{"formula": "cobalt", "sg": "Fm-3m, no. 225", "case": "close-packed ledge of type A, with a fourfold microfacet, on (111)-oriented surfaces, obtained from the unreconstructed stepped (223) surface with single-layer steps and 9.9 Å terraces", "xc": "PBEsol", "remark": "such dipoles came out smaller than the few measured ones", "step dipole moment per period (positive if it lowers the work function) [D]": 0.221}